Computed values

Crystal, Symmetry, System, Theory, Remark, Result, measured
HfSnTe2Se2, C2, +1.5% uniaxial strain along [100], HSE06, -, theoretical VBM–CBM gap 1.0 eV, -
Hg2SeTe, R-3m, -, vdW-DF, -, cell volume per atom 29 Å^3/atom, -
hexagonal YMn3Si2, P6/mmm, -, PBE, -, cell volume per atom 15 Å^3/atom, -
ScInSi2O7, C2/m, -, LDA, doubtful: it includes the strain energy of another functional's geometry, energy difference ΔE with respect to the C2 ordered configuration -2.161 meV per atom, -
tetragonal Y2Al5GaN8, P4/mmm, keeping the Y2Sc5GaN8 lattice, HSE06+D3(BJ)-ATM, -, theoretical VBM–CBM gap 1.8 eV, -
monoclinic Bi2IBr, Cm, [100]–[010] shear strain: +3%, PBE+D3, -, me* 0.28 m0, -
tetragonal GeBiSbSe4, I-4m2, -, PBEsol, -, cell volume per atom 26 Å^3/atom, -
CaGa2As2, R-3m, -2% uniaxial strain along [11-20], PBE, -, mean transverse normal strain 0.456 %, -
tetragonal CuFeSe2, P-42m, -, PET-OMat-S (machine-learned potential), not the ground state, structural energy difference relative to the R-3m form -110.0 meV per atom, -
tetragonal ZnF2, -, -0.8% axial strain in the [100] direction, optB88-vdW, -, me* 0.43 m0, -
α-Sn, Fd-3m, -, LDA, -, compression modulus 46 GPa, bulk modulus 42.6 GPa (α (diamond cubic))
tetragonal MoFe2Al, I4/mmm, (001) plane strained biaxially by -4.5%, EAM (force field), -, cell volume per atom 13 Å^3/atom, -
monoclinic Pb4SSeTe2, P2/m, [100]–[010] shear strain: +5.4%, GFN1-xTB (tight binding), -, strain-induced change in total energy 15.44 meV per atom; shear stress component 3.363 GPa, -
NbPt3S6Se2, P2/m, -, PBE+D3(BJ), -, ΔEf -0.5 eV/atom, -
rhombohedral Ta2MoCo9, R3m, (0001) plane strained biaxially by +0.8%, PBEsol, -, DOS near EF (about ±0.4 eV) 0.998 states/eV per atom; strain-induced change in total energy 2.457 meV per atom; half-trace of the in-plane stress tensor (compression negative) 4.371 GPa, -
trigonal PbCdTe2, P3m1, under 0.5 GPa pressure, PBE, -, hole conductivity effective mass (directional harmonic mean) 0.409 m0, -